DFT results

N12 gives Pd₂InSn (P4/mmm, no. 123) (remark: doubtful) a mean Fermi velocity of 7.998 10⁵ m/s.